Calculated properties

Compound & Space group & Method & Result \\
\hline
Ag3SiSe4 & I-42m & r2SCAN+rVV10 & free-carrier plasma frequency 2.18 eV; rms Fermi velocity ⟨v_F²⟩^(1/2) 2.09 ×10⁵ m/s; ρ·λ 22.9 ×10⁻¹⁶ Ω m²; ħω_p,min 2.03 eV; ω$_{p}$,max 2.26 eV; resistivity scaling figure of merit ρλ for the best axis 20.7 ×10⁻¹⁶ Ω m² \\
Eu$_{3}$AsSe$_{2}$ & #71 & r2SCAN+rVV10 & free-carrier plasma frequency 1.53 eV; rms Fermi velocity ⟨v_F²⟩^(1/2) 1.46 ×10⁵ m/s; ρ·λ 32.4 ×10⁻¹⁶ Ω m²; ħω_p,min 1.30 eV; ω$_{p}$,max 1.75 eV; resistivity scaling figure of merit ρλ for the best axis 25.9 ×10⁻¹⁶ Ω m² \\
SrRh$_{4}$Si$_{4}$ & #137 & r2SCAN & free-carrier plasma frequency 3.56 eV; rms Fermi velocity ⟨v_F²⟩^(1/2) 4.39 ×10⁵ m/s; ρ·λ 19.1 ×10⁻¹⁶ Ω m²; ħω_p,min 3.32 eV; ω$_{p}$,max 3.99 eV; resistivity scaling figure of merit ρλ for the best axis 15.2 ×10⁻¹⁶ Ω m² \\
La$_{2}$InBi$_{4}$ & #115 & r2SCAN+rVV10 & free-carrier plasma frequency 4.09 eV; rms Fermi velocity ⟨v_F²⟩^(1/2) 8.79 ×10⁵ m/s; ρ·λ 29.1 ×10⁻¹⁶ Ω m²; ħω_p,min 1.27 eV; ω$_{p}$,max 4.93 eV; resistivity scaling figure of merit ρλ for the best axis 20.8 ×10⁻¹⁶ Ω m² \\
VNiRuGa & #216 & r2SCAN & free-carrier plasma frequency 1.53 eV; rms Fermi velocity ⟨v_F²⟩^(1/2) 2.86 ×10⁵ m/s; ρ·λ 68.6 ×10⁻¹⁶ Ω m²; degree of spin polarization of the current 100 % \\
NiAlP & F-43m & r2SCAN & free-carrier plasma frequency 2.71 eV; rms Fermi velocity ⟨v_F²⟩^(1/2) 4.81 ×10⁵ m/s; ρ·λ 37.0 ×10⁻¹⁶ Ω m² \\
Zr$_{2}$NbTe$_{4}$ & #12 & r2SCAN+rVV10 & free-carrier plasma frequency 1.97 eV; rms Fermi velocity ⟨v_F²⟩^(1/2) 3.25 ×10⁵ m/s; ρ·λ 43.9 ×10⁻¹⁶ Ω m²; ħω_p,min 1.32 eV; ω$_{p}$,max 2.30 eV; resistivity scaling figure of merit ρλ for the best axis 32.6 ×10⁻¹⁶ Ω m² \\
ErFe₆Ga₆ & Immm, no. 71 & r2SCAN & free-carrier plasma frequency 3.10 eV; rms Fermi velocity ⟨v_F²⟩^(1/2) 3.70 ×10⁵ m/s; ρ·λ 22.6 ×10⁻¹⁶ Ω m²; ħω_p,min 2.50 eV; ω$_{p}$,max 3.92 eV; resistivity scaling figure of merit ρλ for the best axis 16.8 ×10⁻¹⁶ Ω m² \\
CaPd$_{6}$Ga$_{12}$ & #166 & r2SCAN & free-carrier plasma frequency 2.74 eV; rms Fermi velocity ⟨v_F²⟩^(1/2) 4.81 ×10⁵ m/s; ρ·λ 34.0 ×10⁻¹⁶ Ω m²; ħω_p,min 2.68 eV; ω$_{p}$,max 2.85 eV; resistivity scaling figure of merit ρλ for the best axis 29.7 ×10⁻¹⁶ Ω m² \\
LaRuRh$_{2}$Ga$_{4}$ & #166 & r2SCAN & free-carrier plasma frequency 3.94 eV; rms Fermi velocity ⟨v_F²⟩^(1/2) 5.29 ×10⁵ m/s; ρ·λ 17.5 ×10⁻¹⁶ Ω m²; ħω_p,min 1.98 eV; ω$_{p}$,max 4.62 eV; resistivity scaling figure of merit ρλ for the best axis 12.8 ×10⁻¹⁶ Ω m² \\
LaIrPtP$_{2}$ & #129 & r2SCAN & free-carrier plasma frequency 4.20 eV; rms Fermi velocity ⟨v_F²⟩^(1/2) 5.57 ×10⁵ m/s; ρ·λ 16.3 ×10⁻¹⁶ Ω m²; ħω_p,min 2.80 eV; ω$_{p}$,max 4.75 eV; resistivity scaling figure of merit ρλ for the best axis 12.6 ×10⁻¹⁶ Ω m² \\
Y$_{4}$Pt$_{5}$Cu & #12 & r2SCAN & free-carrier plasma frequency 3.26 eV; rms Fermi velocity ⟨v_F²⟩^(1/2) 4.58 ×10⁵ m/s; ρ·λ 22.6 ×10⁻¹⁶ Ω m²; ħω_p,min 2.63 eV; ω$_{p}$,max 3.58 eV; resistivity scaling figure of merit ρλ for the best axis 18.8 ×10⁻¹⁶ Ω m² \\
Zn$_{8}$Ga$_{2}$Al & #12 & r2SCAN & free-carrier plasma frequency 7.93 eV; rms Fermi velocity ⟨v_F²⟩^(1/2) 12.4 ×10⁵ m/s; ρ·λ 10.3 ×10⁻¹⁶ Ω m²; ħω_p,min 6.51 eV; ω$_{p}$,max 9.00 eV; resistivity scaling figure of merit ρλ for the best axis 8.39 ×10⁻¹⁶ Ω m² \\
Ti2Ta2Rh & I4/mmm & r2SCAN & free-carrier plasma frequency 5.31 eV; rms Fermi velocity ⟨v_F²⟩^(1/2) 4.29 ×10⁵ m/s; ρ·λ 7.89 ×10⁻¹⁶ Ω m²; ħω_p,min 3.05 eV; ω$_{p}$,max 6.13 eV; resistivity scaling figure of merit ρλ for the best axis 5.96 ×10⁻¹⁶ Ω m² \\
La$_{2}$MgNi$_{2}$ & #127 & r2SCAN & free-carrier plasma frequency 3.27 eV; rms Fermi velocity ⟨v_F²⟩^(1/2) 3.68 ×10⁵ m/s; ρ·λ 17.7 ×10⁻¹⁶ Ω m²; ħω_p,min 3.08 eV; ω$_{p}$,max 3.63 eV; resistivity scaling figure of merit ρλ for the best axis 13.9 ×10⁻¹⁶ Ω m² \\
Bi$_{5}$Rh$_{2}$O$_{12}$ & #12 & r2SCAN & free-carrier plasma frequency 1.38 eV; rms Fermi velocity ⟨v_F²⟩^(1/2) 2.00 ×10⁵ m/s; ρ·λ 54.3 ×10⁻¹⁶ Ω m²; ħω_p,min 0.78 eV; ω$_{p}$,max 1.94 eV; resistivity scaling figure of merit ρλ for the best axis 26.2 ×10⁻¹⁶ Ω m² \\